DFT results

Ta3Nb3Fe7 in R3m by DFT (r2SCAN) (remark: doubtful) -> Ta6Fe7–Nb6Fe7 mixing energy (R-3m endmembers as reference) 1.995 meV/atom